Calculations on tetragonal AgGdOS (space group P4/nmm) with MACE-MPA-0 (machine-learned potential) (remark: without LO-TO splitting) yield a highest zone-center phonon of 477 cm-1.
With r2SCAN meta-GGA, we obtain for tetragonal intermetallic NbW8 (space group I4/mmm) a lattice constant a of 9.557 Å, a lattice constant c of 3.183 Å, a density of 17.86 g/cm³, a mean distance to the nearest neighbour of 2.739 Å, a shortest distance from W to its first shell of neighbours of 2.718 Å and a longest distance from W to its first shell of neighbours of 2.778 Å.
Calculations on monoclinic intermetallic Mg2Co2Ga3 (space group C2/m) (+1% biaxial strain in the (001) plane) with r2SCAN meta-GGA yield a longest distance from Ga to its first shell of neighbours of 3.188 Å and a strain normal to the (001) plane of -0.930 %.
With PET-OMat-S (machine-learned potential), we obtain for hexagonal intermetallic VZnGa (space group P6_3/mmc) a formation energy of -0.03 eV/atom.
Calculations on triclinic rubrene (C42H28) with DFT-LDA (remark: doubtful) yield an electron effective mass of 5.34 m_e.
With PBEsol+SOC, we obtain for K2NaSmCl6 (space group Fm-3m) (remark: doubtful: so small a gap may close between the k-points) a computed band gap of 0.08 eV.
Calculations on tetragonal intermetallic MnPb2 (space group I4/mcm) (on the lattice of MnSn2) with HSE06 hybrid DFT yield a computed band gap of 0.00 eV.
With HSE06+BSE, we obtain for monoclinic SrHOCl (space group C2/m) a binding energy of the lowest direct exciton of 0.869 eV, an energy of the lowest bright exciton of 5.562 eV and a refractive index at 589 nm with excitons of 1.772.
With PET-MAD-S 1.6 (machine-learned potential), we obtain for rhombohedral Zn4SSe2Te (space group R3m) an elastic constant C44 of 26.51 GPa, a Poisson's ratio (Hill average) of 0.286, a longitudinal speed of sound in a polycrystal of 4.373 km/s, a transverse speed of sound in a polycrystal of 2.395 km/s and an elastic Debye temperature of 278.3 K.
With HSE06 hybrid DFT, we obtain for ST12 germanium a computed band gap of 0.98 eV.
With HSE06 hybrid DFT, we obtain for CdNi2 (space group Pnma) (remark: doubtful: the cell isn't fully relaxed) a magnetic moment of 0.54 μB/atom.
Calculations on BaAl2O4 (space group P6322) (+2.4% uniaxial strain along [0001], other dimensions held) with DFT (PBEsol) (remark: doubtful) yield a hole mass (harmonic mean over directions) of 1.966 m_e.